DFT results

crystal  symmetry  functional  cell volume per atom [Å3/atom]
Mo4CoSi  I422, no. 97  DFT-PBEsol  13.9